Compound, Symmetry, Case, Method, Remark, Ionization potential [eV]
Cs2CuBrCl6, I4/mmm, "(100) surface, 11.2 Å film", r²SCAN, -, 6.86
Rb2TiCl4Br2, I4/mmm, "(101) surface, 11.7 Å film", HISS, -, 7.72
hexagonal LaScO3(11-20) surface, "P-6m2, #187", 14.8 Å thick film, LDA, -, 5.18
orthorhombic KLiCu2Cl4(001) surface, "I222, #23", 16.0 Å thick film, mBEEF, doubtful: the result may owe much to the strain of another method's geometry, 5.55
InP, -, "(100) film, about 14 Å thick", r²SCAN, -, 5.49
rhombohedral YScCS(11-20) surface, "R3m, #160", 5.3 Å thick film, HSE06, -, 3.48
rhombohedral In2Te3(10-11) surface, "R-3c, #167", 6.1 Å thick film, HSE06, -, 5.72
orthorhombic Ag2SnTiS4(010) surface, "Pmn21, #31", 13.1 Å thick film, HSE06, -, 5.98
Rb2RuCl4Br2, I4/mmm, "(100) surface, 7.1 Å film", HSE06, -, 7.03
orthorhombic BaZnO2(100) surface, "Pna21, #33", 9.5 Å thick film, GGA-PBEsol, -, 2.72
Ag2GeS2Te, Imm2, "(100) surface, 6.2 Å film", HSE06, -, 5.80
W2Mo3S9Se, -, "neutral S vacancy defect (site 6 of 9) in a sheet, 30-atom simulation cell", GGA-PBEsol, doubtful, 5.70
W2S3Te, -, "V substituting for W (next to 5 S and 1 Te) in a sheet, 1 in 12", HISS, doubtful, 6.24
FrICl2, R-3m, "(11-20) surface, 9.5 Å film", HSE06, -, 6.61
rhombohedral Nb2Mo2O11, "R-3m, #166", "2D sheet, 1L nanosheet", GGA-PBEsol, -, 8.74
monoclinic WMo2S4Te2, "Cm, #8", "2D sheet, 1L nanosheet", HISS+SOC, -, 5.57
SiP, R3m, "sheet, 2 layers", HSE12, -, 6.13
monoclinic Ga4AlAsSb4(010) surface, "Cm, #8", 8.5 Å thick film, GGA-PBEsol, -, 4.69
CaBiO2Cl, P21/m, "(010) surface, 4.1 Å film", vdW-DF3-opt1, -, 6.38
trigonal BeZn2SeTe2(11-20) surface, "P3m1, #156", 6.1 Å thick film, LDA, -, 5.75
WMoS2Te2, -, "substitutional As impurity at the S site (next to 1 Mo and 2 W) in a sheet, 1/12 substitution", GGA-PBEsol, doubtful, 4.40
ScOBr, -, "neutral O vacancy in a sheet, 24-atom cell", GGA-PBEsol, -, 5.17
orthorhombic ScCuSnS3(110) surface, "Cmc21, #36", 3.6 Å thick film, r²SCAN, -, 5.13
rhombohedral ordered MgSe0.25Te0.75(11-20) surface, "R3m, #160", 11.2 Å thick film, GGA-PBEsol, -, 5.83